Calculated properties

HSE06 hybrid DFT run on Cd1 Pb2 Sn4 Te8 Zn1 (Fmmm) finished: calculated bandgap = 0.00 eV
LAK run on magnesium titanium oxide Mg6TiO8 (Fm-3m) finished: calculated bandgap = 4.41 eV